When Ge (Fd-3m) is measured, the shear modulus is 53 GPa and the Young's modulus is 138 GPa. When Ge (cubic, Fd-3m) is measured, the Poisson's ratio is 0.278. simple cubic Ge (No. 221) was studied in PET-OMAD-S (machine-learned potential), where its G_VRH equals 26.33 GPa, its VRH Young's modulus equals 70.29 GPa, its second-order elastic constant C11 equals 156.5 GPa, its second-order elastic constant C12 equals 28.19 GPa, its second-order elastic constant C44 equals 13.06 GPa and its Voigt-Reuss-Hill Poisson ratio ν_VRH equals 0.335.
As measured, KCl (Fm-3m) has a shear modulus of 9.46 GPa (rock salt, single crystal, 298 K, Hill average of single-crystal elastic constants, ultrasonic pulse), a Young's modulus of 24 GPa (single crystal, 298 K, forged), a C11 of 40 GPa (NaCl type, single crystal), a C12 of 7.25 GPa (rocksalt) and a C44 of 6.5 GPa (single crystal). rock-salt KCl was studied in r2SCAN+rVV10, where its G_VRH equals 10.99 GPa, its VRH Young's modulus equals 28.16 GPa, its second-order elastic constant C11 equals 53.44 GPa, its second-order elastic constant C12 equals 5.43 GPa and its second-order elastic constant C44 equals 6.11 GPa.